Computed values

- a-InGaZnO$_4$ cooled at a rate of 3 × 10¹² K/s, In atom (bonded to 5 O; 3.79 Å from the defect) at interstitial H (charge +1; as a hydroxyl; nearest metals Zn at 2.5 Å, Zn at 2.6 Å, In at 2.7 Å, Zn at 2.9 Å and Zn at 3.0 Å): LAK on r2SCAN geometries (remark: such values missed their lab check, which had only other elements; a learned potential made the glass) quadrupole coupling C_Q of ¹¹⁵In -145 MHz